Calculated properties

compound  symmetry  functional  bulk resistivity times mean free path along the axis where the product is largest [×10⁻¹⁶ Ω m²]
SrLaCuGe3  Fmmm  DFT (r2SCAN)  55.4